First-principles data

Task: estimate the r²SCAN+U+rVV10 result for KNiCoCl6 (P312, No. 149).
Answer: conduction-band density-of-states effective mass 19 m₀, conduction band effective density of states Nc at 300 K 2e+21 per cm³, splitting between the lowest CB and the next like-spin CB 0.02 eV, energy distance to the bottom of the conduction band of opposite spin 0.00 eV, mh 6.8 m₀ and hole density-of-states effective mass 8.7 m₀

Task: estimate the r2SCAN result for BaMgGe (P213, No. 198).
Answer: conduction-band density-of-states effective mass 1.8 m₀, conduction band effective density of states Nc at 300 K 6e+19 per cm³, ΔE to next CB 0.00 eV, mh 0.64 m₀, hole density-of-states effective mass 2.2 m₀ and NV (300 K) 8.1e+19 per cm³

Task: estimate the r²SCAN+rVV10 result for C15H12AgN3O3S (P-1, No. 2).
Answer: conduction-band density-of-states effective mass 7.3 m₀, conduction band effective density of states Nc at 300 K 4.9e+20 per cm³, ΔE to next CB 0.00 eV, mh 15 m₀, hole density-of-states effective mass 8.8 m₀ and NV (300 K) 6.6e+20 per cm³

Q: What does r2SCAN give for Li2Y2NpS6 (C2/m, No. 12)?
A: The conduction-band density-of-states effective mass is 7.3 m₀, the conduction band effective density of states Nc at 300 K is 4.9e+20 per cm³, the splitting between the lowest CB and the next like-spin CB is 0.00 eV, the mh is 13 m₀, the hole density-of-states effective mass is 13 m₀ and the NV (300 K) is 1.1e+21 per cm³.

Q: What does r2SCAN give for Ba3Ga2HfO8 (P-3m1)?
A: The conduction-band density-of-states effective mass is 0.43 m₀, the conduction band effective density of states Nc at 300 K is 7.1e+18 per cm³, the ΔE to next CB is 0.49 eV, the mh is 5.1 m₀, the hole density-of-states effective mass is 6.9 m₀ and the NV (300 K) is 4.6e+20 per cm³.

Task: estimate the r²SCAN+rVV10 result for RbCaI3 (Cmcm, No. 63).
Answer: conduction-band density-of-states effective mass 0.79 m₀, conduction band effective density of states Nc at 300 K 1.7e+19 per cm³, ΔE to next CB 0.10 eV, mh 1.8 m₀, hole density-of-states effective mass 1.9 m₀ and NV (300 K) 6.8e+19 per cm³

Q: What does r2SCAN give for KBiO2 (C2/c, No. 15)?
A: The conduction-band density-of-states effective mass is 0.69 m₀, the conduction band effective density of states Nc at 300 K is 1.4e+19 per cm³, the ΔE to next CB is 1.54 eV, the mh is 1.3 m₀, the hole density-of-states effective mass is 1.7 m₀ and the NV (300 K) is 5.4e+19 per cm³.

Q: What does r²SCAN+U give for CsMn(NO2)3 (R3)?
A: The conduction-band density-of-states effective mass is 21 m₀, the conduction band effective density of states Nc at 300 K is 2.4e+21 per cm³, the splitting between the lowest CB and the next like-spin CB is 0.01 eV, the mh is 7.2 m₀, the hole density-of-states effective mass is 7.8 m₀ and the NV (300 K) is 5.5e+20 per cm³.

Q: What does r²SCAN+U give for Fe3TiV2(PO4)6 (P1)?
A: The conduction-band density-of-states effective mass is 11 m₀, the conduction band effective density of states Nc at 300 K is 9.6e+20 per cm³, the splitting between the lowest CB and the next like-spin CB is 0.69 eV, the energy distance to the bottom of the conduction band of opposite spin is 0.79 eV, the mh is 39 m₀ and the hole density-of-states effective mass is 11 m₀.

Task: estimate the r2SCAN result for NaZrVO5 (C2/c, No. 15).
Answer: conduction-band density-of-states effective mass 2.0 m₀, conduction band effective density of states Nc at 300 K 7.1e+19 per cm³, ΔE to next CB 0.13 eV, mh 0.96 m₀, hole density-of-states effective mass 3.9 m₀ and NV (300 K) 1.9e+20 per cm³

Task: estimate the r²SCAN+rVV10 result for LiBr3 (R-3m, No. 166).
Answer: conduction-band density-of-states effective mass 0.88 m₀, conduction band effective density of states Nc at 300 K 2.1e+19 per cm³, ΔE to next CB 3.83 eV, mh 1.9 m₀, hole density-of-states effective mass 5.4 m₀ and NV (300 K) 3.1e+20 per cm³

Q: What does r²SCAN+rVV10 give for K3Al2As3 (P21/m)?
A: The conduction-band density-of-states effective mass is 0.37 m₀, the conduction band effective density of states Nc at 300 K is 5.7e+18 per cm³, the ΔE to next CB is 0.09 eV, the mh is 1.2 m₀, the hole density-of-states effective mass is 1.4 m₀ and the NV (300 K) is 4.1e+19 per cm³.

Task: estimate the r2SCAN result for BaLa2MnS5 (I4/mcm, No. 140).
Answer: conduction-band density-of-states effective mass 0.62 m₀, conduction band effective density of states Nc at 300 K 1.2e+19 per cm³, splitting between the lowest CB and the next like-spin CB 0.33 eV, mh 2.6 m₀, hole density-of-states effective mass 6.6 m₀ and NV (300 K) 4.3e+20 per cm³

Task: estimate the r2SCAN result for Sr3YbRhO6 (R-3c, No. 167).
Answer: conduction-band density-of-states effective mass 27 m₀, conduction band effective density of states Nc at 300 K 3.4e+21 per cm³, splitting between the lowest CB and the next like-spin CB 2.07 eV, mh 6.4 m₀, hole density-of-states effective mass 13 m₀ and NV (300 K) 1.2e+21 per cm³

Q: What does r²SCAN+U give for TlFeTeO6 (P-31c)?
A: The conduction-band density-of-states effective mass is 0.25 m₀, the conduction band effective density of states Nc at 300 K is 3.2e+18 per cm³, the splitting between the lowest CB and the next like-spin CB is 1.59 eV, the mh is 6.9 m₀, the hole density-of-states effective mass is 12 m₀ and the NV (300 K) is 1.1e+21 per cm³.

Task: estimate the r²SCAN+rVV10 result for ThRhBi (F-43m, No. 216).
Answer: conduction-band density-of-states effective mass 0.67 m₀, conduction band effective density of states Nc at 300 K 1.4e+19 per cm³, ΔE to next CB 0.45 eV, mh 0.34 m₀, hole density-of-states effective mass 1.0 m₀ and NV (300 K) 2.6e+19 per cm³

Task: estimate the r²SCAN+rVV10 result for Rb2LaNpSe4 (P2/m, No. 10).
Answer: conduction-band density-of-states effective mass 1.1 m₀, conduction band effective density of states Nc at 300 K 2.8e+19 per cm³, splitting between the lowest CB and the next like-spin CB 0.04 eV, mh 0.87 m₀, hole density-of-states effective mass 2.4 m₀ and NV (300 K) 9.3e+19 per cm³

Task: estimate the r²SCAN+rVV10 result for C7H12O10SZn (Cc).
Answer: conduction-band density-of-states effective mass 9.8 m₀, conduction band effective density of states Nc at 300 K 7.7e+20 per cm³, ΔE to next CB 0.12 eV, mh 34 m₀, hole density-of-states effective mass 15 m₀ and NV (300 K) 1.4e+21 per cm³

Task: estimate the r2SCAN result for SrPaMoO6 (P-31c, No. 163).
Answer: conduction-band density-of-states effective mass 2.3 m₀, conduction band effective density of states Nc at 300 K 8.5e+19 per cm³, splitting between the lowest CB and the next like-spin CB 0.00 eV, energy distance to the bottom of the conduction band of opposite spin 0.37 eV, mh 15 m₀ and hole density-of-states effective mass 13 m₀

Q: What does r2SCAN give for CsLiTiO3 (Cmcm, No. 63)?
A: The conduction-band density-of-states effective mass is 3.3 m₀, the conduction band effective density of states Nc at 300 K is 1.5e+20 per cm³, the ΔE to next CB is 0.69 eV, the mh is 2.9 m₀, the hole density-of-states effective mass is 5.4 m₀ and the NV (300 K) is 3.1e+20 per cm³.

Task: estimate the r²SCAN+rVV10 result for CsKGeSe2S (C2/m).
Answer: conduction-band density-of-states effective mass 1.0 m₀, conduction band effective density of states Nc at 300 K 2.7e+19 per cm³, ΔE to next CB 0.79 eV, mh 2.1 m₀, hole density-of-states effective mass 2.7 m₀ and NV (300 K) 1.1e+20 per cm³

Q: What does r2SCAN give for BaLaAuO3 (Cmcm, No. 63)?
A: The conduction-band density-of-states effective mass is 3.0 m₀, the conduction band effective density of states Nc at 300 K is 1.3e+20 per cm³, the ΔE to next CB is 0.42 eV, the mh is 2.3 m₀, the hole density-of-states effective mass is 6.4 m₀ and the NV (300 K) is 4e+20 per cm³.

Task: estimate the r²SCAN+rVV10 result for Rb3KCu2Sb2 (Pm, No. 6).
Answer: conduction-band density-of-states effective mass 0.52 m₀, conduction band effective density of states Nc at 300 K 9.4e+18 per cm³, ΔE to next CB 0.24 eV, mh 3.1 m₀, hole density-of-states effective mass 4.1 m₀ and NV (300 K) 2e+20 per cm³

Q: What does r2SCAN give for Li2AgTcF8 (Cmmm, No. 65)?
A: The conduction-band density-of-states effective mass is 6.9 m₀, the conduction band effective density of states Nc at 300 K is 4.5e+20 per cm³, the splitting between the lowest CB and the next like-spin CB is 1.71 eV, the mh is 29 m₀, the hole density-of-states effective mass is 22 m₀ and the NV (300 K) is 2.6e+21 per cm³.